Calculated properties

[MACE-MPA-0 (machine-learned potential)] SrCaTiSnO6 [I-4, tetragonal] (remark: doubtful: the cell and its end members may not have kept one structure): energy relative to the composition-weighted average of SrCaTi2O6 and SrCaSn2O6 in their I-42m forms = -0.840 meV per atom